First-principles data

Task: estimate the GGA-PBEsol result for cubic LiZrCu4 in F-43m.
Answer: bulk modulus 125 GPa

Q: What does GGA-PBEsol give for tetragonal BeHg2Zn2Se5 in I-4m2?
A: The elastic modulus C13 is 52.14 GPa, the elastic modulus C33 is 85.90 GPa, the elastic modulus C44 is 31.83 GPa, the Poisson's ratio (Hill) is 0.330, the longitudinal wave velocity of the polycrystalline aggregate is 3.753 km s⁻¹ and the isotropic aggregate VS is 1.892 km s⁻¹.

Q: What does GGA-PBEsol give for Rb2LuGaCl6 in R-3?
A: The Γ-point frequency of the computational cell's topmost phonon branch is 274.5 cm⁻¹.

Q: What does GGA-PBEsol give for rhombohedral Zr2Mo2C3 in R-3m (remark: without LO-TO splitting)?
A: The ω_max(Γ) is 651 cm⁻¹.

Q: What does r²SCAN give for Z-phase NbCrN (+2% axial strain along [001] at fixed cross-section)?
A: The softest optical mode frequency at q = 0 (negative if unstable) is 138.4 cm⁻¹.

Q: What does r2SCAN+rVV10 give for rhombohedral Zn3Sc2O6 in R3m?
A: The calculated direct band gap is 2.474 eV.

Q: What does LDA give for cubic NiAlAs in F-43m?
A: The average DOS within approximately ±0.2 eV of the Fermi level is 0.233 states/eV per atom, the Fermi velocity averaged over the Fermi surface is 6.006 10⁵ m/s, the shear modulus (VRH average) is 45.42 GPa, the isotropic Young's modulus in the Voigt–Reuss–Hill (VRH) scheme is 122.8 GPa, the elastic modulus C11 is 181.7 GPa and the elastic modulus C12 is 116.7 GPa.

Q: What does WC give for rhombohedral CdTlAsSe in R3m (in the CdInAsSe lattice)?
A: The calculated VBM–CBM gap is 0.0 eV.